Computed values

1. adsorbate-free Rh(111), N atom (bonded to H and 2 C, and to Rh of the surface) of intact adsorbed HNEtMe, coverage 1.01 per nm²: PBEsol ΔSCF on r²SCAN+rVV10 geometries (remark: not checked against measurements) core-level N 1s binding-energy shift (relative to N bonded to H and 2 C in gaseous HNEtMe, after adding the adsorbate-free surface's work function) 0.30 eV